DFT results

Experimentally, unstrained MgTe (zincblende, F-43m) has a band gap of 3.4 eV (direct, low temperature). Calculations on cubic magnesium telluride MgTe (F-43m) (uniaxial strain ε = -1.2% along [110]) with LC-ωPBE yield a calculated band gap of 7.77 eV.
With HSE06, we obtain for ScTi2Fe3 (P4/mmm) a calculated band gap of 0.00 eV.
With DD-PBE0, we obtain for trigonal Ga1 Ge1 O3 (P-31m) a calculated band gap of 4.85 eV.
With HSE06, we obtain for trigonal ordered In0.125Al0.875N (P3m1) (lattice fixed to that of GaAl7N8) a calculated band gap of 2.74 eV.
Calculations on tetragonal Ni-Pt-Al compound NiPtAl2 (I-4m2) with HSE06 yield a calculated band gap of 0.00 eV.
Calculations on trigonal ordered LiTaSe0.5S1.5 (P3m1) with mBJ yield a calculated band gap of 0.97 eV.
When unstrained Ge1 S2 (amorphous) is measured, the optical gap is 3.15 eV. With r2SCAN0, we obtain for orthorhombic Ge1 S2 (Ibam) (lattice fixed to that of SiS2) a calculated band gap of 3.78 eV.
With HSE06, we obtain for rhombohedral Bi1 Cd4 P2 Rb1 (R-3m) a calculated band gap of 0.00 eV.
Calculations on ScInS2 (R-3m) with HSE06 yield a calculated band gap of 0.83 eV.
With B1WC, we obtain for tetragonal Al1 P1 S4 (I-4) (ε_biax = +1% in the (001) plane) a calculated band gap of 3.54 eV.
With M11, we obtain for orthorhombic ordered Sn0.125Si0.875 (Pmm2) a calculated band gap of 4.76 eV.
With PBEsol, we obtain for tetragonal Sc-Au-Zn-Ga compound Sc2Au4ZnGa (P4/mmm) (lattice fixed to that of Sc2Rh4ZnGa) a calculated band gap of 0.00 eV.